With PET-MAD-S 1.6 (machine-learned potential), we obtain for BaPbPt (P213) a formation energy per atom of -0.76 eV/atom. Calculations on TaMn4PtC2 (Immm) with GGA-PBEsol yield a formation energy per atom of -0.25 eV/atom. With PBEsol+D3(BJ), we obtain for GaKPbS4 (I-4) a formation energy per atom of -0.70 eV/atom. Calculations on HfSe4W (P2/m) with SG4 (remark: doubtful: it includes the strain energy of another functional's geometry) yield a formation energy per atom of -0.76 eV/atom. Calculations on AgAsO4Zn (I-4) with SevenNet-0 (machine-learned potential) yield a formation energy per atom of -1.11 eV/atom. With rev-vdW-DF2, we obtain for EuGe2P2 (R-3m) a formation energy per atom of -0.52 eV/atom. Calculations on HgMgSn2Te4 (P2/m) with PET-MAD-S 1.6 (machine-learned potential) yield a formation energy per atom of -0.40 eV/atom. With optB86b-vdW, we obtain for LaIr2Ga2 (I4/mmm) (remark: doubtful: it includes the strain energy of another functional's geometry) a formation energy per atom of -0.73 eV/atom. With BEEF-vdW, we obtain for HfSe4Ti (C2/c) (remark: doubtful: it includes the strain energy of another functional's geometry) a formation energy per atom of -1.19 eV/atom. Calculations on AlLa2Se6Ti (Fm-3m) with AM05 (remark: doubtful: it includes the strain energy of another functional's geometry) yield a formation energy per atom of -1.18 eV/atom. Calculations on NbNi (Pm-3m) with MACE-MPA-0 (machine-learned potential) yield a formation energy per atom of -0.03 eV/atom. Experiment gives NbNi (phase not stated) a formation enthalpy of -45.2 kJ/mol. Calculations on Al4Ga2P3Sb3 (Pmm2) with DFT-LDA (remark: doubtful: it includes the strain energy of another functional's geometry) yield a formation energy per atom of -0.27 eV/atom. Calculations on GaIr2W (P4/mmm) with vdW-DF3-opt1 (remark: doubtful: it includes the strain energy of another functional's geometry) yield a formation energy per atom of -0.37 eV/atom. Calculations on NiRh2 (P-3m1) with GGA-PBEsol yield a formation energy per atom of 0.05 eV/atom. With vdW-DF, we obtain for HfMoS2Te2 (P3m1) (remark: doubtful: it includes the strain energy of another functional's geometry) a formation energy per atom of -0.76 eV/atom. Calculations on BiIn4P3 (I-42m) with HSE yield a formation energy per atom of -0.21 eV/atom.